Calculated properties

formula & space group & case & functional & remark & result & experiment \\
\hline
rocksalt lead selenide & - & (110) slab, 8.8 Å film & revTPSS & - & calculated E$_{g}$ (direct) 1.308 eV & bulk PbSe (rocksalt, Fm-3m): smallest direct gap 0.29 eV (300 K) \\
GaAl6As7 & Cm & Zn substituting for Al (site 5 of 6), 1 in 18 & PBE & - & a 7.026 Å; unit cell dimension b 4.056 Å; unit-cell parameter c 23.26 Å; doped-site bond distance d$_{avg}$, averaged over the 4 nearest neighbours 2.480 Å; volumetric strain based on volume per atom -0.049 % & - \\
In2SeS & R3m & sheet, 1 layer & LDA & doubtful & VBM depth below vacuum 6.49 eV & - \\
Mn$_{2}$SbPSe$_{6}$ & R3, rhombohedral & 2D form, 2 layers & rVV10 & doubtful & vacuum work function 4.54 eV & - \\
HfSeTe & - & Sb replacing Se in a sheet, 14.3% Sb & PBEsol & - & vertical distance between the top and bottom atoms 3.703 Å; doped-site bond distance d$_{avg}$, averaged over the 3 nearest neighbours 2.816 Å; relative variation of the area per atom -0.311 % & - \\
Hf2CN & R-3m & - & PBE & - & density of states within about 0.4 eV of the Fermi energy 0.213 states/eV per atom & - \\
B1 cesium chloride & - & (001) slab, 10.3 Å film & r2SCAN+D3(BJ) & - & E$_{vac}$ − E$_{CBM}$ 0.70 eV & - \\
GeSi3 & P2/m & P substituting for Si (next to 1 Ge and 3 Si), 1 in 24 & PBEsol & - & energy of substitution 0.19 eV & - \\
bismuth(III) selenide (Bi$_{2}$Se$_{3}$) & Pnma, orthorhombic & (100) slab, 11.7 Å film & PBEsol & - & mean nearest-neighbour distance 2.766 Å; z$_{max}$ − z$_{min}$ of the slab's atomic positions 11.24 Å; shortest interatomic contact 2.675 Å & - \\
Cd5HgS6 & Cm & (010) surface, 6.3 Å film & Stillinger-Weber (force field) & - & surface energy per unit area 0.92 J/m^2 & - \\
GaAlN$_{2}$ & P3m1, trigonal & Si replacing Al (site 3 of 3), 16.7% Si & PBEsol & doubtful & calculated maximum gap around the Fermi energy 1.787 eV & - \\
HfZrC2 & R-3m & neutral Hf-on-Zr antisite, 28-atom cell & PBE & - & density of states within about 0.4 eV of the Fermi energy 0.155 states/eV per atom & - \\